First-principles data

Task: estimate the DD-PBE0 on HSE06 geometries result for a complex of a Zn atom occupying an Al lattice site and a S atom occupying a N lattice site in aluminum nitride (charge +1, spin 1/2, about Cs symmetry, nucleus: N with 3 Al at 1.91 Å and 1 Zn at 2.14 Å, with the most spin).
Answer: a_iso(¹⁴N) 15.9 MHz, dipolar hyperfine coupling T of ¹⁴N (A∥ = A_iso + 2T) 28.5 MHz, ¹⁴N nuclear quadrupole coupling constant 5.24 MHz and Voronoi spin population of the atom 0.590 electrons